| compound | space group | case | theory | result |
|---|---|---|---|---|
| W₂MoS₃Se₃ | - | sheet | PBE | unit-cell parameter a 3.255 Å; b 16.88 Å; geometric thickness (center to center of the outermost atoms) 3.438 Å |
| ordered InBr₀.₅I₀.₅ | Amm2 | S incorporated on the Br sublattice (SBr), sublattice concentration 1/6 | PBE | unit-cell parameter a 4.647 Å; b 4.825 Å; cell length c 12.77 Å; average distance from the impurity site to its closest neighbour 2.628 Å; ΔV/V (per-atom volumes) -3.124 % |
| Y2ScInN4 | R-3m | Ca substituting for Sc, 1 in 4 | PBEsol | unit-cell parameter a 3.375 Å; cell length c 32.28 Å; average distance from the dopant site to its 6 nearest neighbors 2.423 Å; ΔV/V (per-atom volumes) 1.596 % |
| MoN₂ | P6₃/mmc | vanadium incorporated on the Mo sublattice, sublattice concentration 1/8 | PBEsol | unit-cell parameter a 2.878 Å; cell length c 7.686 Å; average distance from the dopant site to its 6 nearest neighbors 2.034 Å; ΔV/V (per-atom volumes) -1.344 % |